Computed values

formula  space group  case  method  result  experiment
Ni5GaBi  P4/mmm  Sn substituting for Bi, 1 in 4  r2SCAN  lattice constant a 3.585 Å; c-axis lattice parameter 7.250 Å; avg. dopant–NN distance (8 neighbors) 2.608 Å; volumetric strain based on volume per atom -0.912 %  -
Pd₃Au₂In₂Sn  R3m  platinum atom occupying a palladium lattice site (next to 4 Au, 4 In and 3 Pd), Pt doping level: 8.33%  r2SCAN  lattice constant a 4.421 Å; avg. dopant–NN distance (11 neighbors) 2.837 Å  -
YbB₆  Pm-3m  (110) facet, thickness t = 11.6 Å  r2SCAN  E_vac − EF 5.2 eV  YbB6 (Pm-3m): work function 3.13 eV (thermionic emission)
ZrS2  R-3m  sheet, 2 layers  MS2  effective mass of electrons 0.51 m₀  -
Ca₄BiTe₂Br  Cccm  -  PET-MAD-S 1.6+D3(BJ) (machine-learned potential)  formation energy from the elements -1.8 eV per atom  -
Ba₂Ag₃PdZn₄  C222  -  HSE06  average volume per atom 24 Å³ per atom  -
ordered BaSn₀.₂₅Si₀.₅Ge₂.₂₅  Cm  -  PET-MAD-S 1.6 (machine-learned potential)  bulk modulus B0 35 GPa  -
tetragonal Zn₃P₂  -  cobalt atom occupying a zinc lattice site (site 2 of 3), on 1 of 24 sublattice sites  r2SCAN+rVV10  calculated occupied-unoccupied gap 0.188 eV  -